{"formula": "trigonal VPt3Se8", "sg": "P-3m1, No. 164", "case": "under uniaxial strain of +1% in the [1-100] direction", "xc": "PBE+D3(BJ)", "V/N [Å3/atom]": 20.0}